First-principles data

| compound | space group | system | theory | remark | result |
|---|---|---|---|---|---|
| In2NP | P3m1 | Zr substituting for In (site 2 of 6), 1 in 18 | r2SCAN meta-GGA | - | calculated energy gap between occupied and unoccupied states 0.000 eV |
| In5SnSb3Te | P1 | Vac_{In} (q = 0) defect (site 3 of 5), pure-element reservoirs, 30-atom supercell | SevenNet-l3i5 (machine-learned potential) | - | E_f 1.02 eV |
| NaLiZnO2 | C2/m | - | r²SCAN+D3(BJ) | - | heat of formation -1.74 eV atom⁻¹ |
| MgHf4N5 | I4/m | N_{i} (q = 0) defect, pure-element reservoirs, 30-atom supercell | DFT (PBEsol) | - | E_f 3.56 eV |
| Ru2CuAl3(001) surface | Pmma | film thickness 12.6 Å | r2SCAN meta-GGA | - | average nearest-neighbor distance 2.533 angstrom; film thickness measured between the outermost atomic centers 10.54 angstrom; shortest interatomic distance 2.512 angstrom |
| TlAsP2Se6 | P21 | - | DFT (PBEsol) | - | heat of formation -0.13 eV atom⁻¹ |
| ordered NbSnS3.5Se0.5 | P3m1 | - | BEEF-vdW | - | density of states within about 0.4 eV of the Fermi energy 0.344 states/eV per atom |
| Ca3Ir2B(100) surface | C2/c | film thickness 13.4 Å | HSE06 hybrid DFT | - | calculated energy band gap 0.00 eV |
| YIr2O6 | - | (11-20) film, about 10 Å thick (on the ordered crystal's own axes), with C for the outermost O | DFT (PBEsol) | - | density of states within about 0.2 eV of the Fermi energy 0.426 states/eV per atom |
| CoNiCuAl | F-43m | - | PBEsol+DMFT | - | largest persistent d-electron local moment in the paramagnet 0.338 Bohr magnetons; largest equal-time local magnetic moment of any d shell 1.397 Bohr magnetons |
| ScGa2CrO6 | R3 | - | HSE06 hybrid DFT | - | calculated energy band gap 4.66 eV |
| In2Ga2SeTe3 | P3m1 | Cd substituting for In (site 1 of 2), 1 in 8 | r²SCAN0 | doubtful | total spin moment per cell 0.500 Bohr magnetons; maximum site-projected spin moment 0.127 Bohr magnetons |
| TaMoN | P4/nmm | Se substituting for N, 6.25% Se | r2SCAN meta-GGA | - | density of states within about 0.4 eV of the Fermi energy 0.283 states/eV per atom |
| TaIrSi | Pnma | Vac_{Ir} (q = 0) defect, pure-element reservoirs, 24-atom supercell | MACE-MPA-0 (machine-learned potential) | - | E_f 2.52 eV |
| NbReS2Te2 | Imm2 | Te_{S} (q = 0) defect (next to 1 Nb and 2 Re), pure-element reservoirs, 36-atom supercell | DFT (PBEsol) | - | E_f 1.17 eV |
| LuBiO4(010) surface | C2/c | film thickness 10.9 Å | HSE06 hybrid DFT | - | VBM depth below vacuum 8.25 eV |